First-principles data

Formula & Space group & Case & Functional & Remark & Formation energy [eV] \\
\hline
ordered In0.5Ga0.5As0.5P0.5 & Pmm2 & V_P⁰ center (next to 4 Ga), vs. pure elements, 24 atoms/cell & GGA-PBEsol & - & 2.69 \\
ThIr2Si2 & P4/nmm & V_Ir⁰ center (4-fold site), vs. pure elements, 30 atoms/cell & PET-OMat-S (machine-learned potential) & - & 2.61 \\
BiSb3Se4Te2 & - & neutral Sb vacancy (site 3 of 3) in a sheet, 20-atom cell, from the pure elements & r²SCAN+D3(BJ) & doubtful: it includes the strain energy of another functional's geometry & 2.24 \\
KLaTi2O6 & P4/mmm & V_O⁰ center (site 3 of 3), vs. pure elements, 40 atoms/cell & vdW-DF & doubtful: it includes the strain energy of another functional's geometry & 6.42 \\
Li3Sb & Fm-3m & H_i⁰ center, 32-atom simulation cell, Sb-rich chemical potentials & PET-OMat-S (machine-learned potential) & - & 0.96 \\
PtGe2 & Pnnm & Pt_Ge⁰ center, 24-atom simulation cell, Ge-rich chemical potentials & SCAN & doubtful: it includes the strain energy of another functional's geometry & 2.30 \\
half-Heusler YNiBi & F-43m & neutral Bi-on-Y antisite, 24-atom cell, from the pure elements & PET-OMat-S (machine-learned potential) & - & 2.87 \\
ordered Mg0.4Zn0.6S & Cm & V_Zn⁰ center (site 2 of 3), vs. pure elements, 30 atoms/cell & SevenNet-0 (machine-learned potential) & - & 3.77 \\
diamond-cubic Ge & - & H_i⁰ center, vs. pure elements, 32 atoms/cell & GGA-PBE & doubtful & 1.37 \\
ordered TiSi0.75Ge0.25 & P2/m & Ge_Si⁰ center (site 3 of 3), vs. pure elements, 32 atoms/cell & MACE-MPA-0 (machine-learned potential) & doubtful & 0.22 \\
ScInGa2O6 & P-3m1 & V_Ga⁰ center, vs. pure elements, 30 atoms/cell & MACE-MPA-0 (machine-learned potential) & - & 8.72 \\
Ta3NbC4 & Pm-3m & neutral C vacancy (next to 6 Ta), 32-atom cell, from the pure elements & GGA-PBE & doubtful & 0.72 \\
spinel CdGa2O4 & Fd-3m & H_i⁰ center, vs. pure elements, 28 atoms/cell & PET-OMat-S (machine-learned potential) & - & 1.28 \\
CrFeO3 & R-3 & Cr_i⁰ center, vs. pure elements, 40 atoms/cell & PW91 & doubtful: it includes the strain energy of another functional's geometry & 0.83 \\
Li3Pb & Fm-3m & V_Pb⁰ center, 32-atom simulation cell, Pb-rich chemical potentials & MACE-MPA-0 (machine-learned potential) & - & 1.19 \\
NbMoS4 & P-6m2 & neutral Nb-on-Mo antisite, 24-atom cell, from the pure elements & GGA-PBE & doubtful: it includes the strain energy of another functional's geometry & -0.41 \\
Ga2AlBN4 & Pm & V_B⁰ center, vs. pure elements, 32 atoms/cell & LDA & doubtful: it includes the strain energy of another functional's geometry & 6.97 \\
ScTiH4 & R-3m & Sc_Ti⁰ center, vs. pure elements, 24 atoms/cell & LDA & doubtful: it includes the strain energy of another functional's geometry & -0.61 \\
MgCu2-type SrAl2 & Fd-3m & V_Sr⁰ center, 48-atom simulation cell, Sr-rich chemical potentials & r²SCAN & doubtful & 1.86 \\
GeBi3SbTe7 & P3m1 & neutral Sb-on-Bi antisite (site 3 of 3), 36-atom cell, from the pure elements & rev-vdW-DF2 & - & 0.24 \\
CaF2 & I4/mmm & V_Ca⁰ center, biaxially strained by +1% in the (001) plane, supercell of 24 atoms, calcium-rich & GGA-PBE & - & 13.49 \\
ordered W0.25Mo0.75Se2 & P-6m2 & V_Mo⁰ center (site 1 of 2), vs. pure elements, 36 atoms/cell & r²SCAN+D3(BJ) & - & 5.73 \\
YNbMo4 & F-43m & Y_Nb⁰ center, vs. pure elements, 24 atoms/cell & GGA-PBE & doubtful: it includes the strain energy of another functional's geometry & 0.59 \\
Hf2ZrS4Se2 & C2/m & Zr_i⁰ center, vs. pure elements, 27 atoms/cell & revTPSS & doubtful: it includes the strain energy of another functional's geometry & -1.58 \\
gaspéite (NiCO3) & - & V_O⁰ center, vs. pure elements, 30 atoms/cell & GGA-PBE & - & 4.38 \\
rhombohedral GeTe & - & O_i⁰ center, 32-atom simulation cell, Ge-rich chemical potentials & r²SCAN & doubtful: it includes the strain energy of another functional's geometry & -0.71 \\
Ti8C5 & R-3m & V_C⁰ center (site 3 of 3), 26-atom simulation cell, C-rich chemical potentials & GGA-PBEsol & - & 2.07 \\
NbSe2 & P63/mmc & neutral Nb vacancy, 24-atom cell, Nb-rich & PET-OMAD-S (machine-learned potential) & doubtful: it includes the strain energy of another functional's geometry & 4.60 \\
BiSbSeTe2 & P-1 & V_Se⁰ center, vs. pure elements, 30 atoms/cell & MACE-MPA-0+D3(BJ) (machine-learned potential) & - & 1.91 \\
La2Au3Sb & Pmm2 & V_Sb⁰ center, 24-atom supercell, +1% in-plane biaxial strain, (001)-oriented in the ordered crystal's frame, pure-element reservoirs & GGA-PBE & - & 1.67 \\
Bi2O2Te & I4/mmm & neutral Te interstitial, 25-atom cell, from the pure elements & r²SCAN & - & 3.82 \\
In2AlAsSb2 & P3m1 & H_i⁰ center, 24-atom supercell, +2% in-plane biaxial strain, (0001)-oriented in the ordered crystal's frame, pure-element reservoirs & LDA & doubtful: it includes the strain energy of another functional's geometry & 0.79 \\